| formula | functional | adatom–Al bond length (shortest) at the most stable site [Å] | adatom height at the lowest-energy site, relative to the outermost atom of the clean surface [Å] | Bader charge at the most stable site [e] | magnitude of the Hirshfeld atomic spin population N↑ − N↓ of the adatom at the minimum-energy site [μ_B] |
|---|---|---|---|---|---|
| a single Cl adatom on bare AlN(10-10) | r²SCAN+rVV10 | 2.13 | 2.19 | -0.83 | 0.04 |